Simulation summary

formula & symmetry & system & theory & remark & result \\
\hline
Pt$_5$Ni$_3$ & #123 & - & PET-OMat-S (machine-learned potential) & - & heat of formation -0.08 eV/atom \\
Ti$_2$Ni$_2$Al & #127 & (100) surface plane, film thickness 10.1 Å & hybrid DFT (HSE06) & - & calculated bandgap energy 0.00 eV \\
Sn$_2$Pt$_3$S$_3$Se$_7$ & #156 & neutral Pt$_\text{i}$ center, 45-atom host supercell, chemical potentials taken from the elemental phases & mBEEF & doubtful: it includes the strain energy of another functional's geometry & E$_f$ 1.26 eV \\
D022 NbAl$_3$ & - & As$_\text{Nb}$ center, 1/9 substitution & optB88-vdW & doubtful: it includes the strain energy of another functional's geometry & substitutional energy 3.13 eV \\